Simulation summary

With DFT (r2SCAN), we obtain for the titanium adatom on the silicon-terminated (111) face of C54-type TiSi$_{2}$ (ideal cut, with a the shortest axis and c the longest) (remark: not checked against measurements; a lower path may exist; uses lower magnetic states in which it wasn't relaxed; another, rearranged cut of this plane is lower; the path runs obliquely to this direction) a Vineyard pre-exponential factor of the jump rate across [-110] of 13 THz and a magnitude of the imaginary frequency at the saddle point, across [-110] of 2.3 THz.